Compound  Space group  Case  Functional  Remark  Result
Na3HCl2  P-3m1  -  HSE06  -  theoretical minimum vertical band gap 5.512 eV
Ag4SrP2  R-3m  -  HSE06  -  single-crystal elastic constant C33 99.31 GPa; single-crystal elastic constant C44 23.92 GPa; isotropic Poisson ratio (VRH) 0.329; longitudinal sound speed in the polycrystalline material 3.880 km s⁻¹; transverse wave speed cT in a polycrystalline solid 1.960 km s⁻¹; elastic Debye temperature θD 241.0 K
In2GaAl2N5  R3m  +1% uniaxial strain parallel to [1-100]  r2SCAN  without LO-TO splitting  maximum zone-center phonon frequency (no LO-TO splitting) 833 1/cm
LiAgZnSiSe3Te  P1  -  r2SCAN  -  volume per atom 24.7 Å^3/atom